When the (10-10) facet of Zr3Rh2AuAl3 (space group #189) (18.8 Å thick layer) is calculated with DFT-r2SCAN, the work function φ is 3.90 eV. When the (100) facet of HfCoSi (space group #139) (5.5 Å thick layer) is calculated with DFT-HSE06, the work function φ is 4.21 eV. When the (100) facet of Mo5Ag (space group #10) (8.0 Å thick layer) is calculated with r2SCAN+SOC, the work function φ is 3.96 eV. When the (10-11) facet of dibarium nitride (space group #166) (13.4 Å thick layer) is calculated with DFT-r2SCAN, the work function φ is 2.03 eV. We ran MVS on the (100) surface of TaCoNi (space group I4mm) (7.8 Å film) (remark: doubtful) and found that its work function φ is 4.07 eV. We ran DFT (LDA) on the (11-20) surface of IrCo3Ni2 (space group P3m1) (5.1 Å film) and found that its work function φ is 4.68 eV. We ran DFT-r2SCAN on a sheet of MnPdTe2 (space group #160) (1-layer) (remark: doubtful) and found that its work function φ is 5.03 eV. We ran DFT (LDA) on a (100) film of Mg2ScSn3 (about 9 Å thick ({110} on the underlying tetragonal axes), with In for the outermost Mg) and found that its work function φ is 4.23 eV.